{"compound": "C5NbSi4", "space_group": "P3m1", "method": "vdW-DF-cx", "volume [Å³ per atom]": 11.2}
{"compound": "Cd2Hg2Se5Sn", "space_group": "I-4m2", "method": "SCAN0", "remark": "doubtful", "calculated band gap [eV]": 1.08}
{"compound": "Ga4MgV2", "space_group": "I4/mmm", "method": "PET-OMAD-S (machine-learned potential)", "bulk modulus [GPa]": 112}
{"compound": "Al3CoSc3Sn2", "space_group": "P-62m", "method": "r²SCAN+rVV10", "formation energy [eV per atom]": -0.62}